Computed values

Compound & Symmetry & Method & Lattice constant a [Å] & experiment \\
\hline
rock-salt BaS & Fm$\bar{3}$m & MS2 & 6.404 & a = 6.385 Å (NaCl type) \\